Calculated properties

At the PBE+D3(BJ) level, a 2D sheet of monoclinic Bi₃SbTe₆ (Cm, no. 8) (1 layer) shows a theoretical band gap of 0.92 eV. According to non-SCC DFTB+LJ (tight binding), cubic BN(110) surface (F4̄3m, no. 216) (11.5 Å film) has a theoretical band gap of 3.80 eV. Experiment gives bulk BN (cubic, F-43m) a band gap of 6.2 eV (indirect).